DFT-PBEsol gives In₂Ga₄AlP₇ (space group Imm2) a unit-cell edge length a of 3.930 Å, a unit cell dimension b of 3.933 Å and a lattice parameter c of 39.07 Å.
PBE+D3(BJ) gives Cl substituting for Se in SnSSe (space group P-3m1) (under -0.8% of biaxial strain in the (0001) plane (on the ordered crystal's own axes), 1 in 8) a unit-cell edge length a of 3.725 Å, a lattice parameter c of 11.97 Å, a mean dopant-site bond length (CN = 3) of 2.768 Å and a relative change in mean atomic volume of 0.548 %.